Relaxed structures from a DFT study of the aqueous cleavage of the Zr-O bond of ZrF3-OZr(OH)3 (a cluster model of ZrO2) by HF with H3O⁺; 3 further explicit waters, its parts already together

They can include metastable forms and fragments. Learned potentials proposed many of the starting structures.

The reactants' complex (4 F, 13 H, 8 O and 2 Zr atoms, charge +1, singlet), relaxed in B3LYP-D4 in a continuum of water:
27
pbc="F F F"
O -0.557 -0.783 -2.475
Zr 0.619 -1.382 -0.794
O -0.088 -3.556 -0.749
O -0.394 3.546 2.249
O 0.986 0.485 -0.365
Zr 0.508 1.825 1.006
F -1.322 1.069 1.516
F 2.039 3.09 1.004
F 1.28 0.694 2.488
F -1.384 1.454 -2.555
O 2.207 -2.036 -1.712
O -1.362 -1.294 0.358
O 1.443 -1.777 1.291
O -0.515 2.851 -0.686
H -1.038 -1.381 -3.068
H 0.491 -4.298 -0.986
H -1.341 3.624 2.45
H 1.15 -2.547 1.806
H 2.741 -2.784 -2.007
H -0.834 -3.92 -0.245
H -0.958 0.224 -2.537
H -0.023 4.443 2.278
H -1.476 -0.437 0.845
H -1.582 -2 0.987
H -1.123 3.589 -0.524
H 1.418 -0.995 1.89
H -0.885 2.296 -1.465
